First-principles data

compound	system	functional	remark	result
gas-phase dissociative ionization e⁻ + ZrCl2(NEtMe) → ZrCl2⁺ + NEtMe + 2 e⁻	-	ωB97M-V//ωB97X-D3(BJ)	not checked against measurements	minimum energy thermochemically required for the reaction at 0 K 11.28 eV
CH4 adsorbed on Mo/Si-terminated tetragonal MoSi2(110)	-	RPBE//rev-vdW-DF2	the same calculation in rev-vdW-DF2 missed its lab check	adsorption energy E_ads (negative = bound) 0.14 eV
amorphous oxide of Ga and Zn in the atomic ratio 1:2	Ga atom (bonded to 4 O; 3.61 Å from the defect) at an O vacancy holding one H (charge +1; as H on metal; the missing O was bonded to 2 Ga and 2 Zn; nearest metals Ga at 1.7 Å, Zn at 2.5 Å, Zn at 2.7 Å, Zn at 3.4 Å and Ga at 3.6 Å)	HSE06 on r2SCAN geometries	such values missed their lab check; a learned potential made the glass; includes a lasting rearrangement of the glass; the sign means little, as η is near 1	⁷¹Ga QCC (C_Q) -7.5 MHz
orthorhombic tritantalum pentanitride	B-on-N substitution, Wyckoff 4c, CN = 4 (Ta), d_avg = 2.14 Å	DD-RSH-CAM	an unsure finite-size correction	trap level Et − Ev (+5/+6) 1.35 eV; trap depth Ec − Et (+5/+6) 0.95 eV
H-passivated Si(111) (one H per top-layer Si)	recoil ejection of H from the surface, outermost H atom with 1 H-Si bond to the surface, 3.642 eV recoil along the outward surface normal, 1.15 nm² cell, 0 K, single trajectory	r2SCAN molecular dynamics	-	maximum restoring force on the H atom 2.93 eV/Å; vertical rise Δz of H at maximum force 0.53 Å; polar ejection angle θ as the H clears the surface 0 degrees; lateral kinetic energy of the H atom as it clears the surface 0.00 eV; E_kin of the slab at the instant the ejected H clears the surface 0.03 eV; largest substrate-atom displacement u_max at the instant the emitted H gets clear 0.07 Å
ZnO (zinc monoxide)	Sn-on-Zn substitution neighboring a Sn-on-Zn substitution, charge +2, atom: O with 2 Zn at 1.99 to 2.01 Å and 2 Sn at 2.15 Å, 2.1 Å from the defect	HSE06 ΔSCF on r2SCAN geometries	such values missed their lab check	O 1s core-level binding energy shift from the defect-free crystal 0.81 eV
amorphous Ta2O5 film surface with an areal OH density of 4.7/nm²	H2 adsorbed on a full inhibitor layer of butylphosphonic acid (bound by BuPO3H2 + OH* → PC4H10O3* + H2O; 4.7 per nm²), cell footprint 1.27 nm², gas pressure set to 10 Pa	transition-state theory on r2SCAN+rVV10	this method missed its lab check on layers' densities and losses; one patch of a glass that a learned potential made; the reference surface relaxed to a lower form; the slab has a lower form	log10 of the equilibrium fractional coverage by the intact molecule at 250 °C, ignoring reactions -7.7
gaseous TiCl3(NH3)⁻	anion of: amminetrichlorotitanium	ωB97M-V//ωB97X-D3(BJ)	-	ground state multiplicity M 3